{"compound": "CdHgZn2Se4", "space_group": "Pm", "method": "HSE06", "computed minimum direct band gap [eV]": 1.275}
{"compound": "trigonal HfPtS4", "space_group": "P-3m1, No. 164", "system": "keeping the TiPtS4 lattice", "method": "PBEsol", "computed minimum direct band gap [eV]": 1.206}
{"compound": "NiAs-type MgSe", "space_group": "P63/mmc", "method": "B1WC", "computed minimum direct band gap [eV]": 3.493, "observed": "MgSe (zinc blende, F-43m): band gap = 4.05 eV (300 K)"}
{"compound": "rhombohedral BrCsF6", "space_group": "R-3m, No. 166", "system": "uniaxial [0001] strain of -3%", "method": "r2SCAN", "computed minimum direct band gap [eV]": 4.245}
{"compound": "trigonal AsIn6P5", "space_group": "P31m, No. 157", "system": "[11-20], [1-100] shear strain component = +1.5%", "method": "r2SCAN", "computed minimum direct band gap [eV]": 0.890}
{"compound": "FeAsP", "space_group": "P2/m", "system": "on the lattice of RuAsP", "method": "B1WC", "computed minimum direct band gap [eV]": 1.471}
{"compound": "BaZn2O3", "space_group": "Immm", "method": "DD-RSH-CAM", "computed minimum direct band gap [eV]": 4.849}
{"compound": "orthorhombic CdCu2S4Si", "space_group": "Pmn21, No. 31", "system": "at 5 gigapascals", "method": "r2SCAN", "computed minimum direct band gap [eV]": 1.685, "observed": "CdCu2S4Si (orthorhombic, Pmn21) at ambient pressure: band gap = 2.45 eV"}
{"compound": "C10H10O4Te2", "space_group": "P-1", "system": "at 0.5 GPa", "method": "LDA", "computed minimum direct band gap [eV]": 2.487}
{"compound": "orthorhombic KRbS", "space_group": "Pnma, No. 62", "method": "SCAN", "computed minimum direct band gap [eV]": 2.877}
{"compound": "orthorhombic In2Te3", "space_group": "Cmc21, No. 36", "system": "(001) biaxial strain, ε = +0.5%", "method": "HSE12", "computed minimum direct band gap [eV]": 1.222, "observed": "unstrained In2Te3 (F-43m): smallest direct gap = 1.14 eV (298 K)"}
{"compound": "tetragonal Si7Sn", "space_group": "P-4m2, No. 115", "method": "MS2", "computed minimum direct band gap [eV]": 0.761}